Computed values

Q: What does r2SCAN give for InPO4·H2O (space group P-1)?
A: The 3p orbital population per P atom (occupied states) is 1.0, the band center ε_3p − E_VBM of occupied P states is -4.69 eV, the 2p orbital population per O atom (occupied states) is 5.0 and the band center ε_2p − E_VBM of occupied O states is -2.71 eV.

Q: What does r2SCAN+rVV10 give for Tl2BaNb2O7 (space group C2/m)?
A: The zz component of the Tl electric-field-gradient tensor in its principal axis system is -10.3 ×10²¹ V/m², the thallium electric field gradient (EFG) asymmetry parameter is 0.32, the zz component of the Ba electric-field-gradient tensor in its principal axis system is 2.67 ×10²¹ V/m², the barium electric field gradient (EFG) asymmetry parameter is 0.09, the magnitude of e²qQ/h at the Ba site is 15.2 MHz and the highest Ba NQR frequency is 7.63 MHz.

Q: What does r2SCAN give for Ni20Al3B6 (space group Fm-3m)?
A: The reflectance at a wavelength of 450 nm is 44 %, the reflectance at a wavelength of 550 nm is 54 %, the reflectance at a wavelength of 633 nm is 57 % and the reflectance at a wavelength of 650 nm is 58 %.

Q: What does r2SCAN give for the Mg-Cu-Al compound Mg2CuAl3 (space group P6_3/mmc)?
A: The hyperbolic spectral bandwidth Δ(ħω) is 0.00 eV and the average interband ε₂ between 800 and 2500 nm is 75.

Q: What does r2SCAN give for recoil-free γ-ray resonance absorption by ruthenium-99 in Mg-Ru-Rh-In compound Mg3RuRh2In3 (space group P-62m)?
A: The Ru Mössbauer shift δ (w.r.t. Ru metal) is -0.53 mm/s, the ruthenium nuclear quadrupole coupling e²Qq is -0.38 mm/s, the zz component of the Ru electric-field-gradient tensor in its principal axis system is -4.94 ×10²¹ V/m² and the ruthenium electric field gradient (EFG) asymmetry parameter is 0.00.

Q: What does r2SCAN+rVV10 give for rock-salt NdSe (space group Fm-3m)?
A: The bulk modulus B_0 is 83 GPa.

Q: What does r2SCAN give for the Pt-Ag-Zn compound Pt15AgZn4 (space group P4/mmm)?
A: The orbital-resolved DOS at E_F for Pt 5d (eV⁻¹ per Pt atom) is 0.87, the orbital-resolved DOS at E_F for Ag 4d (eV⁻¹ per Ag atom) is 0.13 and the orbital-resolved DOS at E_F for Zn 3d (eV⁻¹ per Zn atom) is 0.016.

Q: What does r2SCAN+rVV10 shifted to the HSE06 gap give for Cs2CuI2Cl4 (space group I4/mmm)?
A: The refractive index perpendicular to the c axis at 589 nm is 2.12 and the refractive index for 589 nm light polarised parallel to the c-axis is 2.60.